| Compound | Symmetry | System | Functional | Remark | Surface energy σ [J/m^2] |
|---|---|---|---|---|---|
| (1 1 0)-oriented monoclinic VLi2O2F surface | C2/m, No. 12 | slab thickness = 7.9 Å | PBE | doubtful: it includes the strain energy of another functional's geometry | 1.0 |
| (1 1 0)-oriented tetragonal ordered Mg0.6Zn0.4O surface | I4/mmm, No. 139 | slab thickness = 4.2 Å | MACE-MPA-0+D3(BJ) (machine-learned potential) | - | 1.1 |
| (0 1 0)-oriented MnP-type PdSi surface | Pnma, No. 62 | slab thickness = 5.2 Å | PBE | - | 1.2 |
| (0 1 0)-oriented orthorhombic TiW2HfO8 surface | Cmmm, No. 65 | slab thickness = 10.3 Å | PBEsol | - | 1.1 |
| (1 0 0)-oriented orthorhombic WNbO4 surface | Cmmm, No. 65 | slab thickness = 13.9 Å | LDA | - | 1.7 |
| (1 1 0)-oriented orthorhombic ZnBe3O4 surface | Amm2, No. 38 | slab thickness = 3.9 Å | PBEsol | - | 1.3 |
| karrooite (Ti2MgO5) | Cmcm, No. 63 | (0 0 1) surface plane, slab thickness = 10.0 Å | r²SCAN | - | 1.4 |
| (1 0 0)-oriented tetragonal Cu2SrSb2 surface | P4/nmm, No. 129 | slab thickness = 9.0 Å | r²SCAN | - | 0.7 |
| (1 0 0)-oriented orthorhombic Ga3N2As surface | Imm2, No. 44 | slab thickness = 6.9 Å | MACE-MPA-0 (machine-learned potential) | - | 0.5 |
| (1 1 0)-oriented orthorhombic MoB4 surface | Immm, No. 71 | slab thickness = 15.2 Å | PET-OMAD-S (machine-learned potential) | - | 2.3 |
| PdNiBi2 | P-3m1 | (10-10) surface, 11.0 Å film | PET-OMat-S (machine-learned potential) | - | 0.7 |
| (1 0 0)-oriented tetragonal LaSi2NbO8 surface | I-4m2, No. 119 | slab thickness = 3.4 Å | PBEsol | - | 0.8 |